First-principles data

When a pair made of Li replacing Zn and a Zn vacancy defect in wurtzite ZnO (space group No. 186) (charge -1, spin 1, about C1 symmetry, nucleus: Zn with 4 O at 1.95 to 1.97 Å, 1.97 Å from the atom with the most spin, the higher in isotropic coupling's size of 2 such) is calculated with PBEsol on HSE06 geometries (remark: the isotropic part lacks core polarization), the isotropic part of the zinc-67 hyperfine coupling is -10.8 MHz and the b(⁶⁷Zn) (hyperfine convention A∥ = a + 2b) is -1.24 MHz.